Calculations on the (110) surface of cubic MgPd2Sn (space group No. 225) with DFT (r2SCAN) yield an electron work function of 4.33 eV.

With DFT (r2SCAN), we obtain for the (110) surface of AgCd3 (space group Pm-3m) an electron work function of 4.17 eV.

Calculations on the (021) surface of orthorhombic YSc4O (space group No. 63) with r²SCAN+rVV10 yield an electron work function of 3.14 eV.

With DFT (PBEsol), we obtain for the (103) surface of HfNb4Mo (space group P4/mmm) an electron work function of 4.56 eV.

With DFT (r2SCAN), we obtain for the (150) surface of orthorhombic Sc3SiS2 (space group No. 71) an electron work function of 3.24 eV.

Calculations on the (151) surface of orthorhombic AcPb3 (space group No. 63) with DFT (r2SCAN) yield an electron work function of 3.40 eV.

With DFT (r2SCAN), we obtain for the (001) surface of monoclinic Sc5O6 (space group No. 12) an electron work function of 3.25 eV.

Calculations on the (0001) surface of hexagonal LiMnRu8 (space group No. 187) with DFT (r2SCAN) yield an electron work function of 2.13 eV.

With DFT (r2SCAN), we obtain for the (12-31) surface of trigonal Fe2Ni (space group No. 164) an electron work function of 4.21 eV.

With r²SCAN+rVV10, we obtain for the (131) surface of orthorhombic CsNdCuTe3 (space group No. 63) an electron work function of 4.15 eV.

Calculations on the (10-10) surface of hexagonal PaOs3B (space group No. 194) with r²SCAN+rVV10 yield an electron work function of 4.47 eV.

Calculations on the (111) surface of cubic Ta2VRh (space group No. 225) with DFT (r2SCAN) yield an electron work function of 3.64 eV.

Calculations on the (109) surface of tetragonal VW2Si6 (space group No. 139) with DFT (r2SCAN) yield an electron work function of 4.48 eV.

Calculations on the (0001) surface of hexagonal Ti3Al (space group No. 194) with DFT (r2SCAN) yield an electron work function of 4.32 eV.

With DFT (PBEsol), we obtain for the (061) surface of orthorhombic Ca5Sm2Rh (space group No. 63) an electron work function of 2.74 eV.

With DFT (r2SCAN), we obtain for the (221) surface of cubic AgAl3 (space group No. 221) an electron work function of 4.04 eV.

Calculations on the (0001) surface of YTaB4 (space group P6/mmm) with DFT (r2SCAN) yield an electron work function of 3.45 eV.

Calculations on the (111) surface of tetragonal TaNiPt2 (space group No. 139) (NM calculation) with DFT (r2SCAN) yield an electron work function of 4.72 eV.

Calculations on the (101) surface of tetragonal Pt2HgCd (space group No. 139) with DFT (r2SCAN) yield an electron work function of 4.26 eV.

Calculations on the (114) surface of Sc4Rh3Ir (space group I4/mmm) with DFT (r2SCAN) yield an electron work function of 4.05 eV.

Calculations on the (10-10) surface of trigonal In2Te (space group No. 164) with r²SCAN+rVV10 yield an electron work function of 3.88 eV.

With DFT (r2SCAN), we obtain for the (310) surface of monoclinic Co2Mn7N9 (space group No. 12) an electron work function of 3.94 eV.

Calculations on the (112) surface of tetragonal Pd4Zn2As (space group No. 123) with DFT (r2SCAN) yield an electron work function of 4.77 eV.

With DFT (r2SCAN), we obtain for the (211) surface of tetragonal LaRu2Sn2 (space group No. 129) an electron work function of 3.89 eV.